At the LAK on r2SCAN geometries level, an O atom (bonded to 2 In and 1 Ga; 3.31 Å from the defect) at interstitial H (charge +1; as a hydroxyl; nearest metals In at 2.6 Å, Ga at 2.6 Å, In at 3.0 Å, Ga at 3.0 Å and Zn at 3.5 Å) in amorphous InGaZnO4 of low density (5.53 g/cm³) (remark: such values missed their lab check; a learned potential made the glass; includes a lasting rearrangement of the glass) shows a ¹⁷O NMR quadrupolar coupling parameter C_Q of 4.24 MHz.

According to HSE06 on r2SCAN geometries, an O atom (bonded to 1 In and 2 Ga; 3.95 Å from the defect) at interstitial H (charge +1; as a hydroxyl; nearest metals Ga at 2.4 Å, Zn at 2.4 Å, Ga at 2.6 Å, In at 2.9 Å and Ga at 3.1 Å) in amorphous oxide with a metal composition of In:Ga:Zn = 1:3:6 (remark: such values missed their lab check; a learned potential made the glass) has a ¹⁷O NMR quadrupolar coupling parameter C_Q of 4.90 MHz.